PBE+D3(BJ) run on NiTe (space group #166), free-standing 2D crystal, 1-layer slab finished: formation energy = -0.03 eV per atom
LDA run on Al8Te2Se3S3 (space group P3m1) finished: formation energy = -0.68 eV per atom
PW91 run on YInScAlN₄ (space group #10) (remark: doubtful: it includes the strain energy of another functional's geometry) finished: formation energy = -1.05 eV per atom
r2SCAN run on ordered Mg₃PSb₀.₅As₀.₅ (space group #12) (remark: doubtful: it includes the strain energy of another functional's geometry) finished: formation energy = -0.55 eV per atom
MACE-MPA-0 (machine-learned potential) run on Cs2BrI (space group P4/mmm) finished: formation energy = -1.76 eV per atom
PBEsol run on Y₃GaSc₆N₁₀ (space group #6) finished: formation energy = -1.76 eV per atom
PBE+D3(BJ) run on SnPtS₄ (space group #10), free-standing 2D crystal, 1-layer slab finished: formation energy = -0.41 eV per atom
PET-MAD-S 1.6 (machine-learned potential) run on In₆SbAs₂P₃ (space group #157) finished: formation energy = -0.32 eV per atom
PBE run on Fe₂CoNiB₂ (space group #42) finished: formation energy = -0.25 eV per atom
PET-OMAD-S (machine-learned potential) run on Sc3AlN4 (space group Pmmm) finished: formation energy = -1.83 eV per atom
PET-OMAD-S (machine-learned potential) run on NaAlAsI (space group Fmmm) finished: formation energy = -0.50 eV per atom
PBE+D3(BJ) run on CaCdI₄ (space group #10), free-standing 2D crystal, 1-layer slab finished: formation energy = -1.33 eV per atom
PBEsol run on ordered Sc₀.₁₂₅In₀.₁₂₅Al₀.₇₅N (space group #8) finished: formation energy = -1.25 eV per atom
LDA run on Ta₂Nb₂BC (space group #164) finished: formation energy = -0.44 eV per atom
PET-OMat-S+D3(BJ) (machine-learned potential) run on ordered Sn₀.₅Ge₀.₅S₂ (space group #88) finished: formation energy = -0.43 eV per atom
PBE run on SnPb₃Se₄, free-standing 2D crystal (remark: doubtful: it includes the strain energy of another functional's geometry) finished: formation energy = -0.47 eV per atom
r²SCAN+rVV10 run on Sr2HfTiO6 (space group P4/mmm) (remark: doubtful: it includes the strain energy of another functional's geometry) finished: formation energy = -3.66 eV per atom
PET-OMat-S (machine-learned potential) run on Cd3Hg3Se2STe3 (space group Cm) finished: formation energy = -0.32 eV per atom
PBE run on ordered Mg₀.₂₅Cd₀.₅Hg₀.₂₅Se (space group #25) finished: formation energy = -0.67 eV per atom
r2SCAN run on ordered SnSi₁.₅Ge₀.₅N₄ (space group #6) finished: formation energy = -0.46 eV per atom
LDA run on Bi2PCl2I (space group Pmn21) (remark: doubtful: it includes the strain energy of another functional's geometry) finished: formation energy = -0.61 eV per atom
PBEsol+D3(BJ) run on β-Sn3N4 (space group P63/m) (remark: doubtful: it includes the strain energy of another functional's geometry) finished: formation energy = 0.13 eV per atom
MACE-MPA-0 (machine-learned potential) run on H₂Zn₄AsPO₁₀ (space group #1) finished: formation energy = -1.69 eV per atom
r2SCAN run on LiAsSe₂ (space group #9) finished: formation energy = -0.64 eV per atom
PET-OMAD-S+D3(BJ) (machine-learned potential) run on Cu₃TaSe₂S₂ (space group #35) finished: formation energy = -0.50 eV per atom
AM05 run on ordered Mg₀.₅Zn₀.₅Se (space group #186) finished: formation energy = -0.88 eV per atom
PBE run on SiO2 (space group P6222) (remark: doubtful: it includes the strain energy of another functional's geometry) finished: formation energy = -2.84 eV per atom [measured: SiO2 (alpha quartz, P3121): formation enthalpy -910.94 kJ/mol]
PBEsol run on Ru₂Pt₂NiAl₅ (space group #99) (remark: doubtful: it includes the strain energy of another functional's geometry) finished: formation energy = -0.78 eV per atom
PET-MAD-S 1.6 (machine-learned potential) run on InGaAlN₃ (space group #8) finished: formation energy = -0.75 eV per atom
LDA run on ordered Hf₀.₅Ti₀.₅N (space group #164) (remark: doubtful: it includes the strain energy of another functional's geometry) finished: formation energy = -1.85 eV per atom
LDA run on ordered Ni₂Ge₀.₅Si₀.₅ (space group #31) (remark: doubtful: it includes the strain energy of another functional's geometry) finished: formation energy = -0.44 eV per atom
PET-OMat-S (machine-learned potential) run on FeSe (space group #129) (remark: doubtful: it includes the strain energy of another functional's geometry) finished: formation energy = -0.27 eV per atom [measured: formation enthalpy -75.3 kJ/mol (298 K)]